DFT results

Q: What does r²SCAN give for Ag3SbPo4 (space group I-42m)?
A: The enthalpy of formation is 0.08 eV/atom.

As measured, GeTe (R3m) has a formation enthalpy of -7.8 kcal/mol (298 K).
Q: What does optB86b-vdW give for GeTe (space group I4mm)?
A: The enthalpy of formation is -0.10 eV/atom.

Q: What does r²SCAN give for SrCuSi (space group P2$_{1}$3, no. 198)?
A: The enthalpy of formation is -0.37 eV/atom.

Task: estimate the r²SCAN result for NaNi$_{3}$SnS$_{2}$ (space group R$\bar{3}$m, no. 166).
Answer: enthalpy of formation -0.51 eV/atom

Task: estimate the r²SCAN result for RbPt$_{2}$S$_{3}$ (space group R$\bar{3}$m, no. 166).
Answer: enthalpy of formation -0.82 eV/atom

Experiment gives KSCN (Pbcm) a formation enthalpy of -203.4 kJ/mol (298 K).
Q: What does r²SCAN give for KSCN (space group Pm, no. 6)?
A: The enthalpy of formation is -0.49 eV/atom.

Q: What does rev-vdW-DF2 give for Mg$_{2}$P$_{2}$Se$_{6}$ (space group R$\bar{3}$, no. 148)?
A: The enthalpy of formation is -0.60 eV/atom.

Q: What does r²SCAN+rVV10 give for Li$_{2}$CaC$_{6}$P (space group R3m, no. 160)?
A: The enthalpy of formation is -0.34 eV/atom.

Q: What does LDA give for Nb$_{2}$Te (space group P4/mmm, no. 123)?
A: The enthalpy of formation is -0.28 eV/atom.

Q: What does r²SCAN+rVV10 give for Be(N$_{3}$)Cl (space group C2/m, no. 12)?
A: The enthalpy of formation is -0.42 eV/atom.

Task: estimate the r²SCAN+rVV10 result for Mo$_{2}$Se (space group P4/nmm, no. 129).
Answer: enthalpy of formation -0.14 eV/atom

Task: estimate the r²SCAN+rVV10 result for BiTe$_{2}$ (space group P4/nmm, no. 129).
Answer: enthalpy of formation -0.08 eV/atom

Q: What does r²SCANh give for Tb3CuGeO7 (space group P63)?
A: The enthalpy of formation is -2.93 eV/atom.

Q: What does r²SCAN give for Hf$_{2}$GeWN$_{6}$ (space group R3, no. 146)?
A: The enthalpy of formation is -0.92 eV/atom.

Q: What does r²SCAN give for Ti2NbB2 (space group P4/mbm)?
A: The enthalpy of formation is -0.60 eV/atom.

Task: estimate the r²SCAN result for Cs$_{2}$CaSiO$_{4}$ (space group Pmn2$_{1}$, no. 31).
Answer: enthalpy of formation -2.67 eV/atom